HfZrO4 (space group Pc), Ta on Hf's site next to interstitial H, polar orthorhombic phase, Hf and Zr in alternate (001) planes, charge -2 by DFT (r2SCAN) (remark: such values missed their lab check) -> initial-state O 1s core-level binding energy shift relative to the pristine crystal, averaged over 2 atoms at 3.0 Å from the defect center (higher value of 2 inequivalent site types at that distance) -0.19 eV, initial-state O 1s core-level binding energy shift relative to the pristine crystal for an atom 3.1 Å from the defect center -0.14 eV, initial-state O 1s core-level binding energy shift relative to the pristine crystal for an atom 3.2 Å from the defect center -0.38 eV, initial-state O 1s core-level binding energy shift relative to the pristine crystal for an atom 3.5 Å from the defect center -0.28 eV, initial-state O 1s core-level binding energy shift relative to the pristine crystal for an atom 3.7 Å from the defect center -0.74 eV, initial-state O 1s core-level binding energy shift relative to the pristine crystal for an atom 4.3 Å from the defect center -0.43 eV
vapor-phase conversion of In(C2H5)2F and Zn(C2H5)2 into In(C2H5)3 and Zn(C2H5)F by exchange of ligands by transition-state theory with Eckart tunneling on ωB97M-V//ωB97X-D3(BJ) (remark: not checked against measurements; part of the path wasn't followed, so the barrier may be higher; overstated, as the saddle lies below the reactants) -> high-pressure-limit log₁₀(reaction efficiency per collision) at 100 °C -1.6, high-pressure-limit log₁₀(reaction efficiency per collision) at 200 °C -1.5, high-pressure-limit log₁₀(reaction efficiency per collision) at 300 °C -1.9, high-pressure-limit log₁₀(reaction efficiency per collision) at 400 °C -2.6
decomposition of SiH3CH3* to CH3* + SiH3* on t-MoSi2(112) with Si termination and a precoverage of 12.1 O/nm², cell cross-section 1.24 nm^2 by optB88-vdW//rev-vdW-DF2 (remark: the same calculation in rev-vdW-DF2 missed its lab check on clean surfaces' barriers; the surface itself rearranges; the layer has a lower arrangement that the search missed; may include a further rebuilding of the surface; only an estimate, as no saddle converged) -> ETS − EIS, with the adsorbed reactant as initial state 1.44 eV
HfSiO4 (space group I41/amd), Ti(Hf)–N(O), charge 0, spin 1/2, about Cs symmetry, nucleus: Ti with 7 O at 2.01 to 2.27 Å and 1 N at 2.06 Å, part of the defect, 2.06 Å from the atom with the most spin by r2SCAN on HSE06 geometries (remark: transition-metal guests' couplings missed their lab check; in a test radical the isotropic part was over 25% off the all-electron value) -> ⁴⁷Ti Fermi contact term a_iso 6.87 MHz, axial component of the ⁴⁷Ti hyperfine tensor, (A∥ − a_iso)/2 -0.38 MHz